[rev-vdW-DF2//r2SCAN+rVV10] Cu2O(100) with 5.6 bridging OH per nm² (a model of copper's native oxide), carrying the product of O-H* + Ru(acac)2(CO)2 → O-Ru(acac)(CO)2* + Hacac, reaction Ru(acac)(CO)2* + H2 → RuH(CO)2* + Hacac, supercell area of 1.43 nm² (remark: not checked against measurements; the precursor's own reaction is doubtful; the reference surface relaxed to a lower form; the surface rearranged as it relaxed): reaction energy to the adsorbed products, relative to the separated reactants = -0.74 eV, ΔE, separated reactants → separated products = 0.66 eV, reaction energy from the separated reactants to the separated products, with the surface annealed = 0.56 eV, product desorption energy = 1.40 eV
[transition-state theory on r2SCAN+rVV10] bare Mo(110), reaction MoF6 → MoF5* + F* at a full inhibitor layer of butanethiol (bound by BuSH → C4H9S* + ½ H2; 5.9 per nm²), 1.54 nm² cell, gas at 10 Pa (remark: not checked against measurements; each molecule is taken to wait as the bound ion; from a constrained structure, not a true saddle; the adsorbed precursor is ionized, so this holds only at about one per cell; the inhibitors move aside, over an unknown barrier; the top may be a constrained point on the way into the layer; with estimated vibrations): log10(A / s⁻¹) for the reaction from the adsorbed state at 400 °C = 12.2, log10 of the first-order rate constant for reaction of the adsorbed species, in s⁻¹, at 400 °C = 1.4
[transition-state theory on HSE06-D3(BJ)//r2SCAN+rVV10] H/Ge(100)-(2×1) at one H per dimer atom, reaction Ge-H* + MoCl5 → Ge-MoCl4* + HCl, supercell area 1.28 nm², p_gas = 10 Pa (remark: r2SCAN+rVV10 missed its lab check on sticking probabilities; an electron probably moves on adsorption; its electronic state is in doubt): log10 of the site-normalized net reaction rate in s⁻¹ at 150 °C, with competing channels neglected = 4.2, log10 of the site-normalized net reaction rate in s⁻¹ at 250 °C, with competing channels neglected = 4.1, log10 of the site-normalized net reaction rate in s⁻¹ at 350 °C, with competing channels neglected = 4.1, log10 of the site-normalized net reaction rate in s⁻¹ at 450 °C, with competing channels neglected = 3.9
[optB88-vdW//r2SCAN+rVV10] bare W(110) slab, reaction [C4H9S]* + Ta(NtBu)(NMe2)3 → NMe2* + [C4H9S]Ta(NtBu)(NMe2)2 (Ta(NtBu)(NMe2)3 = (tert-butylimido)tris(dimethylamido)tantalum) at a full inhibitor layer of butanethiol (bound by BuSH → C4H9S* + ½ H2; 6.1 per nm²), less one molecule per cell,, supercell area of 1.48 nm² (remark: not checked against measurements; from a constrained structure, not a true saddle; the reference layer relaxed to a lower form): energy of the transition state with respect to the separated reactants = 5.29 eV, activation energy from the adsorbed state = 6.26 eV
[transition-state theory on r2SCAN+rVV10] β-Si3N4(0001) functionalized with Si-H (6.0 nm⁻²) and NH (6.0 nm⁻²), reaction Si-H* + HfCp(NMe2)3 → Si-NMe2* + HfH(C5H5)(NMe2)2 (HfCp(NMe2)3 = (cyclopentadienyl)tris(dimethylamido)hafnium), supercell area 1.50 nm², p_gas = 10 Pa (remark: this method missed its lab check on sticking probabilities; with estimated vibrations): log10(A / s⁻¹) for the reaction from the adsorbed state at 250 °C = 9.0, log10 of the first-order rate constant for reaction of the adsorbed species, in s⁻¹, at 250 °C = -7.0
[transition-state theory on HSE06-D3(BJ)//r2SCAN+rVV10] amorphous SiO2 surface bearing 4.1 OH groups per nm², reaction C10H23OSi* + H* → C10H24OSi at a full inhibitor layer of (dimethylamino)dimethyl(octyl)silane (bound by SiMe2(nOct)(NMe2) + H* → SiC10H23* + C2H7N; 2.8 per nm²), supercell area of 1.45 nm² (remark: r2SCAN+rVV10 missed its lab check on layers' densities and losses; one patch of a glass that a learned potential made; the slab has a lower form; with estimated vibrations): Arrhenius activation energy for desorption of the gaseous product at 250 °C = 1.12 eV, log10 of the rate coefficient for desorption of the gaseous product in s⁻¹ at 250 °C = 8.6
[r2SCAN+rVV10] clean TiN(100) surface, reaction RuCpEt(CO)2 → C9H9O2Ru* + H* (by C-H scission, with the H going to the surface's N; RuCpEt(CO)2 = dicarbonyl(cyclopentadienyl)(ethyl)ruthenium), supercell area of 1.16 nm²: dTS(H–N) of the bond formed in the reaction = 1.31 Å, C–H separation at the saddle point for the bond that breaks = 1.45 Å, minimum possible magnitude of the transition state's imaginary frequency = 1332 1/cm
[transition-state theory on optB88-vdW//r2SCAN+rVV10] amorphous WO3 with 4.1 OH per nm² (a model of tungsten's native oxide), carrying the product of O-H* + Ru(dmpd)2 → O-Ru(dmpd)* + Hdmpd, reaction Ru(dmpd)* + H2 → RuH(dmpd)* + H* (with that H on an atom that held the fragment), 1.46 nm² cell, gas at 10 Pa (remark: not checked against measurements; an unconfirmed saddle; one patch of a glass that a learned potential made; the path was followed in a higher electronic state; the precursor's own reaction is doubtful; the product can fall back, so it assumes a further step that takes 1 s; with estimated vibrations): log10 of the site-normalized net reaction rate in s⁻¹ at 150 °C, with competing channels neglected = -19.0, log10 of the site-normalized net reaction rate in s⁻¹ at 250 °C, with competing channels neglected = -17.4, log10 of the site-normalized net reaction rate in s⁻¹ at 350 °C, with competing channels neglected = -16.3, log10 of the site-normalized net reaction rate in s⁻¹ at 450 °C, with competing channels neglected = -15.5
[transition-state theory on r2SCAN+rVV10] amorphous MoO3 with 4.1 OH per nm² (a model of molybdenum's native oxide), carrying the product of O-H* + Ru(acac)3 → O-Ru(acac)2* + Hacac, H2 adsorbed, 1.46 nm² cell, gas at 10 Pa (remark: not checked against measurements; one patch of a glass that a learned potential made; the precursor's own reaction is doubtful): log10(equilibrium coverage) of the molecularly adsorbed species at 250 °C, as a fraction of sites and with reactions neglected = -7.4
[optB88-vdW//r2SCAN+rVV10] bare Ru(0001) slab, full inhibitor layer of (tert-butyl)(dimethylamino)dimethylsilane (bound by SiMe2(tBu)(NMe2) → SiC8H20N* + ½ H2), 1.57 nm² surface unit cell, packing density 1.9 molecules/nm² (remark: r2SCAN+rVV10 missed its lab check on layers' densities and losses): mean reaction energy per molecule = -1.19 eV
[optB88-vdW//r2SCAN+rVV10] amorphous HfO2 surface bearing 6.7 OH groups per nm², HfCl4 adsorbed on a full inhibitor layer of butyl(dimethylamino)dimethylsilane (bound by SiMe2(nBu)(NMe2) + H* → SiC6H15* + C2H7N; 2.5 per nm²), supercell area of 1.19 nm² (remark: not checked against measurements; one patch of a glass that a learned potential made): adsorption energy of the intact molecule, negative when bound = -0.70 eV
[RPBE//r2SCAN+rVV10] clean NiSi(010) facet (space group No. 62 in the Pnma setting, shortest lattice vector b), reaction Hf(NEtMe)4 → C12H31HfN4* + H* (by C-H scission; Hf(NEtMe)4 = tetrakis(ethylmethylamido)hafnium), supercell area of 2.26 nm² (remark: not checked against measurements; the slab has a lower form): reaction energy to the adsorbed products, relative to the separated reactants = 1.67 eV
[transition-state theory on rev-vdW-DF2//r2SCAN+rVV10] amorphous Al2O3 surface bearing 7.2 OH groups per nm², reaction [C2H3O2]* + MoO2(acac)2 → acac* + [C2H3O2]MoO2(acac)* (MoO2(acac)2 = bis(acetylacetonato)dioxomolybdenum) at a full inhibitor layer of acetic acid (bound by AcOH + OH* → C2H3O2* + H2O; 5.4 per nm²), supercell area 1.11 nm², p_gas = 10 Pa (remark: not checked against measurements; a higher saddle may lie on the way; crowded by its periodic images; from a constrained structure, not a true saddle; one patch of a glass that a learned potential made; the reference layer relaxed to a lower form; the slab has a lower form; with estimated vibrations): log10 of the first-order rate constant for reaction of the adsorbed species, in s⁻¹, at 250 °C = -17.9
[r2SCAN+rVV10] hydroxylated monoclinic ZrO2(-111), with 4.5 bridging OH per nm², MoCl5 adsorbed on a full inhibitor layer of ethanol (bound by EtOH + OH* → C2H5O* + H2O; 4.5 per nm²), 1.33 nm² cell (remark: not checked against measurements): adsorption energy of the intact molecule, negative when bound = -0.64 eV
[transition-state theory on rev-vdW-DF2//r2SCAN+rVV10] bare Cu(111), reaction [C7H8N]* + HfCl4 → Cl* + [C7H8N]HfCl3 at a full inhibitor layer of p-toluidine (bound by toluidine → C7H8N* + ½ H2; 4.0 per nm²), less one molecule per cell,, 1.48 nm² cell, gas at 10 Pa (remark: not checked against measurements; from a constrained structure, not a true saddle; the products lie above the transition state; the top may be a constrained point on the way into the layer; with estimated vibrations): Arrhenius activation energy Ea with the adsorbed state as initial state, T = 250 °C = 0.68 eV, log10 of the first-order rate constant for reaction of the adsorbed species, in s⁻¹, at 250 °C = 6.6, log10 of the reactive uptake coefficient at 250 °C = -6.8
[transition-state theory on r2SCAN+rVV10] wurtzite CoO(0001) with 5.7 bridging OH per nm² (a model of cobalt's native oxide), reaction Ru(tmm)(CO)3 → Ru(tmm)(CO)2* + CO (Ru(tmm)(CO)3 = tricarbonyl(trimethylenemethane)ruthenium) at a full inhibitor layer of aniline (bound by aniline + OH* → C6H6N* + H2O; 3.6 per nm²), 1.40 nm² cell, gas at 10 Pa (remark: not checked against measurements; from a constrained structure, not a true saddle; with estimated vibrations): log10(A / s⁻¹) for the reaction from the adsorbed state at 250 °C = 13.0, log10 of the first-order rate constant for reaction of the adsorbed species, in s⁻¹, at 250 °C = -10.6
[r2SCAN+rVV10] bare CoSi2(111), ending in a Si-Co-Si trilayer, reaction C5H14NSi* → CH3* + C4H11NSi* at a full inhibitor layer of (dimethylamino)trimethylsilane (bound by SiMe3(NMe2) → SiC5H14N* + H*; 2.7 per nm²), 1.10 nm² cell: atoms-in-molecules (AIM) charge of the reacting Co atom at the transition state = -0.48 e, atoms-in-molecules (AIM) charge of the reacting Si atom at the transition state = 2.71 e, atoms-in-molecules (AIM) charge of the reacting C atom at the transition state = -0.63 e
[transition-state theory on r2SCAN+rVV10] Si(100)-(2×1), with one OH and one H on each dimer, and every OH on the same side of the row, reaction O-H* + RuCp2 → O-Ru(C5H5)* + CpH (RuCp2 = bis(cyclopentadienyl)ruthenium), 1.18 nm² cell, gas at 10 Pa (remark: this method missed its lab check on sticking probabilities; an upper limit; with estimated vibrations): log10 of the site-normalized net reaction rate in s⁻¹ at 150 °C, with competing channels neglected = -16.9, log10 of the site-normalized net reaction rate in s⁻¹ at 250 °C, with competing channels neglected = -13.0, log10 of the site-normalized net reaction rate in s⁻¹ at 350 °C, with competing channels neglected = -10.8, log10 of the site-normalized net reaction rate in s⁻¹ at 450 °C, with competing channels neglected = -9.2
[transition-state theory on ωB97M-V//r2SCAN+rVV10] amorphous Ta2O5 surface bearing 4.7 OH groups per nm², reaction [C4H10O3P]* + Ru(tmm)(CO)3 → [C4H10O3P]Ru(tmm)(CO)2* + CO (Ru(tmm)(CO)3 = tricarbonyl(trimethylenemethane)ruthenium) at a full inhibitor layer of butylphosphonic acid (bound by BuPO3H2 + OH* → PC4H10O3* + H2O; 4.7 per nm²), supercell area 1.27 nm², p_gas = 10 Pa (remark: not checked against measurements; one patch of a glass that a learned potential made; the separated products may be too high; the slab has a lower form; with estimated vibrations): Arrhenius activation energy for desorption of the gaseous product at 250 °C = 0.11 eV, log10 of the rate coefficient for desorption of the gaseous product in s⁻¹ at 250 °C = 11.5
[RPBE//r2SCAN+rVV10] bare β-Mo2N(001), reaction Hf(NMe2)4 → C8H23HfN4* + H* (by C-H scission, on the surface's metal atoms; Hf(NMe2)4 = tetrakis(dimethylamido)hafnium), supercell area of 1.44 nm² (remark: not checked against measurements; its electronic state is in doubt; r2SCAN+rVV10's magnetism here may be an artefact; the slab has a lower form): reaction energy to the adsorbed products, relative to the separated reactants = -0.06 eV
[optB88-vdW//r2SCAN+rVV10] Co(0001) with 1 ML of H in fcc hollow sites, reaction MoO2Cl2 → MoO2Cl* + Cl*, supercell area of 0.84 nm² (remark: not checked against measurements): reaction energy to the adsorbed products, relative to the separated reactants = 0.85 eV
[transition-state theory on rev-vdW-DF2//r2SCAN+rVV10] bare Pt(111), bis(2,4-dimethylpentadienyl)ruthenium adsorbed, 1.07 nm² cell (remark: this method missed its lab check on desorption; its electronic state is in doubt; the adsorbed molecule has a nearly broken bond): activation energy of non-dissociative desorption at 250 °C (Arrhenius) = 2.29 eV, 150 °C rate constant for desorption as the intact molecule, as log10(k/s⁻¹) = -7.2, 250 °C rate constant for desorption as the intact molecule, as log10(k/s⁻¹) = -2.0, 350 °C rate constant for desorption as the intact molecule, as log10(k/s⁻¹) = 1.5, 450 °C rate constant for desorption as the intact molecule, as log10(k/s⁻¹) = 4.1
[transition-state theory on r2SCAN+rVV10] Si0.5Ge0.5(100)-(2×1):H (1 H per dimer atom), reaction Ge-H* + HfCp(NMe2)3 → Ge-Hf(C5H5)(NMe2)2* + HNMe2 (HfCp(NMe2)3 = (cyclopentadienyl)tris(dimethylamido)hafnium), supercell area 1.22 nm², p_gas = 10 Pa (remark: this method missed its lab check on sticking probabilities; one random arrangement of the alloy): log10 of the site-normalized net reaction rate in s⁻¹ at 150 °C, with competing channels neglected = 1.4, log10 of the site-normalized net reaction rate in s⁻¹ at 250 °C, with competing channels neglected = 0.6, log10 of the site-normalized net reaction rate in s⁻¹ at 350 °C, with competing channels neglected = 0.1, log10 of the site-normalized net reaction rate in s⁻¹ at 450 °C, with competing channels neglected = -0.2
[rev-vdW-DF2//r2SCAN+rVV10] AlN(0001), with NH2 on three in four of the top Al atoms and NH3 on the rest, carrying the product of Mo(C6H6)2 → Mo(C6H6)* + C6H6, H2 adsorbed, 1.00 nm² cell (remark: not checked against measurements; the polar slab has an unscreened field; the precursor's own reaction is doubtful): adsorption energy of the intact molecule, negative when bound = -0.05 eV
[rev-vdW-DF2//r2SCAN+rVV10] amorphous InGaZnO4 surface bearing 6.9 OH groups per nm², bis(cyclopentadienyl)ruthenium adsorbed, supercell area of 1.16 nm² (remark: not checked against measurements; one patch of a glass that a learned potential made; the slab has a lower form): adsorption energy of the intact molecule, negative when bound = -0.85 eV
[transition-state theory on r2SCAN+rVV10] bare cubic TaN(100), distorted, reaction HfCl4 → HfCl3* + Cl* at a full inhibitor layer of pyridine (bound by pyridine → C5H4N* + ½ H2; 5.2 per nm²), 1.54 nm² cell, gas at 10 Pa (remark: not checked against measurements; from a constrained structure, not a true saddle; the ideal slab's distortion is peculiar to this cell; the reference layer relaxed to a lower form; the top may be a constrained point on the way into the layer; with estimated vibrations): base-10 logarithm of the reverse rate coefficient in s⁻¹ at 250 °C = 8.0